First-principles data

DFT (r2SCAN) run on Co₉WVTi (space group R3m) finished: density = 10 g/cm3
r2SCAN+U run on WSrLiF₈ (space group I-4) finished: density = 4.94 g/cm3
DFT (r2SCAN) run on Sr2BiScO6 (space group R-3) finished: density = 6.30 g/cm3
DFT (r2SCAN) run on Ba2Ag2Au4Al (space group I4/mmm) finished: density = 9.90 g/cm3